Ba₂HoSbO₆ (Fm3̄m)
functional: r2SCAN
highest polar longitudinal frequency: 712 cm-1

BeCr2O4 (Pnma)
functional: r2SCAN+U and HSE06
highest polar longitudinal frequency: 1013 cm-1